h-BN, Ce_B defect by r2SCAN+rVV10 → Bader charge of the Ce atom (defect charge +1) 2.08 e, Bader charge of the Ce atom (defect charge 0) 1.87 e, Bader charge of the Ce atom (defect charge -1) 1.68 e
ZrO2 (P4_2/nmc, #137), Ce_Zr defect by r²SCAN → Bader charge of the Ce atom (defect charge +2) 2.43 e, Bader charge of the Ce atom (defect charge 0) 2.42 e, Bader charge of the Ce atom (defect charge -1) 2.13 e